With r2SCAN ΔSCF on r2SCAN+rVV10 geometries, we obtain for a surface Hf atom (bonded to 6 O, and to F of the adsorbate; 1.9 Å below the adsorbate-free surface's top heavy atom) beside intact adsorbed CHF3 on hydroxylated monoclinic HfO2(-111), with 2.3 terminal OH and 2.3 bridging OH per nm² (coverage 0.76 per nm²) (remark: its lab check passed, but had no case like this; less sure for a transition metal in a compound) a binding energy offset of the hafnium 4f7/2 photoemission peak from the substrate's own peak of 0.24 eV, a ΔBE_initial(Hf 4f7/2) vs. substrate peak of 0.15 eV and a Hf 4f7/2 final-state shift vs. the substrate line of 0.09 eV.